{"compound": "hexagonal Hf5Ge4", "space_group": "P6_3/mcm", "method": "r2SCAN", "worst-axis resistivity scaling figure of merit ρ0 × λ [×10⁻¹⁶ Ω m²]": 30.7}